- a (001) superlattice of perovskite SrTiO3 and CaTiO3, 1 and 1 cation planes in turn, stress-free, space group Pmc21: r2SCAN+rVV10 (remark: not checked against measurements) effective coordination number (ECN) of calcium 8.7, largest deviation of Ca from its ideal lattice site 0.23 Å, average Ti bond length 1.948 Å, d_min of Ti bonds 1.886 Å, effective coordination number (ECN) of titanium 5.9, largest deviation of Ti from its ideal lattice site 0.10 Å
- P21/c HfO2 with 3.12% of the cations replaced by Ca, charge-balanced by O vacancies at 1.56% site concentration, coherent with the (001) plane of the polar phase at +3% biaxial strain, in its own most stable orientation, one SQS supercell (Hf31CaO63): r2SCAN+rVV10 effective CN of Ca 5.9, average bond length of Ca 2.275 Å, effective CN of Hf 6.6, average bond length of Hf 2.127 Å, effective CN of O 3.4, average bond length of O 2.132 Å